{"formula": "CoPd3", "sg": "P4/mmm", "case": "-1% biaxial strain in the (001) plane", "xc": "DFT (r2SCAN)", "computed band gap [eV]": 0.00}
{"formula": "B2Ba3O6P2Sr3", "sg": "P-6m2", "xc": "DFT (r2SCAN)", "computed band gap [eV]": 2.30}